ordered Cd2PdGa0.5Al0.5 [P-6m2] by GGA-PBEsol -> enthalpy of formation -0.35 eV/atom
CdSeSn4Te4 [R3m] by SevenNet-0 (machine-learned potential) -> enthalpy of formation -0.35 eV/atom
Cs2O6SnTe [R3] by r²SCAN+D3(BJ) (remark: doubtful: it includes the strain energy of another functional's geometry) -> enthalpy of formation -1.64 eV/atom
ordered Ta1.5Nb0.5GaB [Cm] by r2SCAN meta-GGA -> enthalpy of formation -0.51 eV/atom